Computed values

We ran r2SCAN+rVV10 on an antipolar o-ZrO2 (211) film (Pbca, freestanding, 5 cation layers thick) (Miller indices refer to a 10.1 × 5.3 × 5.1 Å cell, 4 O per 91 Å² cell on each surface replaced by 2 F each) (remark: not checked against measurements; the k-mesh can miss a band edge) and found that its ionisation potential averaged over the two faces is 8.25 eV, its electron affinity E_vac − E_C (avg. of both sides) is 3.87 eV and its calculated electronic band gap (counting any surface states) is 4.38 eV.